DFT results

| crystal | case | method | remark | result |
|---|---|---|---|---|
| Si(111):H | reaction Si3H8(g) + H* → Si2H5* + SiH4(g) (exchange with a surface group; the molecule's Si atom gives one of its own H atoms to the leaving group, and takes the surface's) at a surface Si atom, 1.15 nm² cell | RPBE//r²SCAN+rVV10 | not checked against measurements | energy of adsorption of the unreacted species (exothermic taken as negative) 0.16 eV; E(separated products) − E(separated reactants) 0.03 eV; ΔE (separated reactants → adsorbed products, before desorption) 0.15 eV; desorption energy of the gas-phase product -0.12 eV |
| otherwise bare Si(111) (2×2) adatom surface | reaction CH3* + H* → CH4(g) (recombinative desorption) at an adatom and the nearest rest atom (Si-CH3 and Ge-H), 1.54 nm² cell | rev-vdW-DF2//r²SCAN+rVV10 | r2SCAN+rVV10 missed its lab check on barriers | activation energy 2.89 eV; reverse activation barrier measured from the adsorbed final state 2.17 eV |
| unsupported 6-cation-layer (100) slab cleaved from ferroelectric o-HfO2 (Pca21) | polar axis c, 1×2 cell, bare, doped with 2 N for O and 1 O vacancy per 51 Å² cell, dopants in the outermost cation layer | r²SCAN on r²SCAN+rVV10 geometries | not checked against measurements; the doped film is only metastable | dopant solution energy referenced to NH3 (taken up) and H2O (released) 2.910 eV per N; change in vacuum-level offset upon doping (face nearer the dopants minus far face) -0.26 eV |
| bare TiN(100) surface | ordered monolayer of the thiol C2H6S (R-SH → RS* + ½ H2, R = ethyl), 3.74 molecules per nm², 1 per cell | optB88-vdW on rev-vdW-DF2 geometries | not checked against measurements | ΔE_rxn per molecule (vs uncoated surface + gas, negative if favourable) -1.38 eV |